Computed values

| compound | symmetry | method | γ_surf [J/m^2] |
|---|---|---|---|
| (0001)-oriented hexagonal V₂CAs surface | P6₃/mmc | r²SCAN | 1.52 |